siegenite (CoNi₂S₄), at 8 GPa / DFT-PBEsol / unit cell dimension a: 9.089 angstrom / density ρ: 5.388 g cm⁻³ / average nearest-neighbor distance: 2.107 angstrom / shortest Co–neighbor distance in the first coordination shell: 2.063 angstrom / maximum first-shell Co–neighbour separation r_max: 2.063 angstrom / dilatation ΔV/V: -4.819 % [measured: CoNi2S4 (siegenite, spinel type, Fd-3m) at ambient pressure: a = 9.43 Å]
tetragonal HgZn₂Sn₃P₆ (space group P4̄m2), -2% biaxial strain in the (110) plane / PW91 / total energy per atom referenced to zero strain: 5.837 meV atom⁻¹ / direction-averaged in-plane stress σ_ip (positive for tension): -1.959 GPa
ZrO2 (space group Pca21), -2% biaxial strain in the (001) plane / DFT-r2SCAN / maximum first-shell O–neighbour separation r_max: 2.232 angstrom / out-of-plane strain ε_⊥ for the (001) orientation: 1.353 %
trigonal NbWS₃Se (space group P3m1) / TPSS / density of states at the Fermi level: 0.441 states/eV per atom
rhombohedral MgB₂ZrO₆ (space group R3̄) / DFT-PBE / formation energy: -2.75 eV/atom
trigonal Co₃Pd₅Ni₂ (space group P3m1) / EAM (force field) (remark: without LO-TO splitting) / highest Γ-point phonon frequency: 281 1/cm
1T-hafnium disulfide / GW (G0W0@LDA) / computed smallest valence-to-conduction band gap at the same k-point: 2.845 eV
GaB4N5 (space group R3m) / DFT-PBEsol / m_e*: 0.48 m_e
Mg2Zn2STe3 (space group Cm) / DFT-PBEsol / V/N: 27.8 A^3/atom
hexagonal ZrNbN₂ (space group P6̄m2) / DFT (LDA) / average DOS within approximately ±0.2 eV of the Fermi level: 0.370 states/eV per atom / avg. Fermi velocity v_F: 4.407 10⁵ m/s
rhombohedral RuNiGe₄ (space group R3̄m) / DFT-PBEsol / density ρ: 7.828 g cm⁻³ / average nearest-neighbor distance: 2.468 angstrom / unit cell dimension a: 4.053 angstrom / lattice parameter c: 20.14 angstrom / mean bond length between the Ge site and its 10 nearest neighbours: 2.726 angstrom
CdZn3SeTe3 (space group P3m1), at 3 GPa / HSE06@PBE / computed smallest valence-to-conduction band gap at the same k-point: 1.066 eV
orthorhombic ZrMnGa₂ (space group Cmmm) / DFT-PBEsol / formation energy: -0.32 eV/atom
orthorhombic MgSn₂CdS₄ (space group Cmmm), at 4 GPa / DFT-r2SCAN / unit cell dimension a: 7.787 angstrom / lattice parameter b: 10.96 angstrom / lattice parameter c: 3.869 angstrom / density ρ: 5.054 g cm⁻³ / average nearest-neighbor distance: 2.711 angstrom / shortest Sn–neighbor distance in the first coordination shell: 2.740 angstrom
cubic CsSrI₃ (cesium strontium iodide) (space group Pm3̄m) / DFT-PBE / formation energy: -1.76 eV/atom
MoO3 (space group Cmcm) / rev-vdW-DF2 / maximum first-shell Mo–neighbour separation r_max: 1.679 angstrom